According to PET-OMAD-S+D3(BJ) (machine-learned potential), a sheet of HfSnSe4 (remark: doubtful: the cell and its end members may not have kept one structure) has a mixing energy relative to isostructural SnSe₂ and HfSe₂ sheets of 38.45 meV/atom.